First-principles data

According to r2SCAN on r2SCAN+rVV10 geometries, a surface Mo atom (bonded to O and 10 Mo, and to N of the adsorbate; 1.1 Å below the adsorbate-free surface's top heavy atom; one of 2 alike) beside reacted Zr(NEtMe)4 (split into C9H24N3Zr (on Mo and O) and C3H8N (on Mo)) on Mo(110) surface with a 1/2 ML (2×1) oxygen overlayer in threefold sites (0.55 nm⁻² coverage) (remark: other products may be lower) has a Bader effective charge of molybdenum in the ground state of 0.37 e, a final-state Bader charge of Mo, including the core-hole charge of -0.08 e and a max–min spread in initial-state Mo 3d5/2 chemical shifts among like atoms of 0.15 eV.